First-principles data

| compound | symmetry | case | theory | remark | ΔE_sub [eV] |
|---|---|---|---|---|---|
| MgZnS2 | #33 | I_S defect (site 2 of 2), 1 in every 16 substituted | SevenNet-0 (machine-learned potential) | - | 0.90 |
| Mg2Si2P3As | #5 | Te_P defect (site 2 of 2), 1 in every 12 substituted | DFT (r2SCAN) | - | 1.54 |
| Al3C | #166 | Ga_Al defect (12-fold site), 1 in every 21 substituted | PET-OMat-S (machine-learned potential) | - | 0.00 |
| Ru2FeAl | #166 | Mn_Fe defect, 1 in every 8 substituted | DFT (PBEsol) | - | -0.40 |
| BaCoP2O7 | #2 | Ge_P defect (site 1 of 2), 1 in every 12 substituted | hybrid DFT (HSE06) | doubtful: it includes the strain energy of another functional's geometry | 4.98 |
| SiSn | #53 | Al_Sn defect, 1 in every 16 substituted | SevenNet-l3i5 (machine-learned potential) | - | -0.01 |
| Y2ZnMnO6 | #12 | Sb_Mn defect, 1 in every 4 substituted | r2SCAN-L | doubtful: it includes the strain energy of another functional's geometry | 2.76 |
| TiMo3S5Se3 | #8 | N_Se defect (site 2 of 3), 1 in every 6 substituted | PET-MAD-S 1.6 (machine-learned potential) | doubtful: it includes the strain energy of another functional's geometry | 1.30 |
| Sr2Cu3O5 | Cmmm | Ag substituting for Sr, 1 in 8 | SOGGA | doubtful: it includes the strain energy of another functional's geometry | 6.27 |
| GaAl4NAs4 | #8 | Te_As defect (site 1 of 4), 1 in every 20 substituted | hybrid DFT (HSE06) | doubtful: it includes the strain energy of another functional's geometry | 1.00 |
| LaSnO | #129 | C_O defect, 1 in every 8 substituted | DFT (r2SCAN) | - | 8.16 |
| LiTiIrSi | #216 | Mg_Li defect, 1 in every 16 substituted | DFT (r2SCAN) | - | 1.95 |
| hexagonal WSi2 | #180 | As_W defect, 1 in every 9 substituted | DFT (PBEsol) | - | 4.18 |
| YScInN3 | P2/m | C substituting for N (next to 3 In, 1 Sc and 2 Y), 1 in 12 | TM | doubtful: it includes the strain energy of another functional's geometry | 3.42 |
| MgNi2Cu3 | #12 | Co_Cu defect, 1 in every 18 substituted | DFT (PBEsol) | - | 0.55 |
| TiNi3Si8 | C2/m | Al substituting for Si (site 2 of 4), 1 in 24 | DFT (PBEsol) | - | -0.53 |
| Pt2Si3 | #194 | Co_Si defect (4-fold site), 1 in every 18 substituted | DFT (PBEsol) | - | 1.10 |
| Y2CN2O2 | #194 | Al_C defect, 1 in every 6 substituted | SevenNet-l3i5 (machine-learned potential) | - | 2.88 |
| Rb2CuAuCl2Br4 | #139 | Se_Br defect, 1 in every 12 substituted | DFT (r2SCAN) | - | 1.90 |
| CsCl-type RhIn | - | Sn_In defect, 1 in every 16 substituted | DFT (r2SCAN) | - | 0.37 |
| Sn2Si5C6Ge | R3m | B substituting for C (site 4 of 6), 1 in 18 | DFT (PBEsol) | doubtful: it relaxed to a cell whose proportions differ from the given one's by over 8% | -0.35 |
| Zn2STe | #8 | Se_Te defect (site 2 of 3), 1 in every 9 substituted | MACE-MPA-0+D3(BJ) (machine-learned potential) | - | -0.83 |
| In2AlN2P | Pm | As substituting for P (next to 4 In), 1 in 4 | DFT-LDA | doubtful: it includes the strain energy of another functional's geometry | 0.53 |
| MgY2Te4 | #141 | Cu_Mg defect, 1 in every 4 substituted | DFT (PBEsol) | - | 2.19 |
| IrCo5Al2 | Amm2 | Pd substituting for Ir, 1 in 4 | DFT (PBEsol) | - | -0.01 |
| NiAs-type PtSn | - | As_Sn defect, 1 in every 24 substituted | r2SCAN+SOC | doubtful: it includes the strain energy of another functional's geometry | 0.85 |
| Ta3RuSe8 | Cm | Bi substituting for Se (site 3 of 4), 1 in 16 | MS-PBEl | doubtful: it includes the strain energy of another functional's geometry | 1.90 |
| CsScS2 | R3m | P substituting for S (site 2 of 2), 1 in 14 | r2SCAN+rVV10 | - | 3.45 |
| HfMoGe | #157 | Zr_Hf defect, 1 in every 9 substituted | r2SCAN+SOC | doubtful: it includes the strain energy of another functional's geometry | -0.12 |
| MnFe3Se4 | #111 | Te_Se defect, 1 in every 16 substituted | GAM | doubtful: it includes the strain energy of another functional's geometry | 0.47 |
| RhCo3Sb12 | #148 | Pb_Sb defect (next to 1 Co, 1 Rh and 2 Sb), 1 in every 24 substituted | MACE-MPA-0 (machine-learned potential) | - | 0.76 |
| Cu3NbS3Se | #160 | As_Se defect, 1 in every 4 substituted | OFR2 | doubtful: it includes the strain energy of another functional's geometry | 1.73 |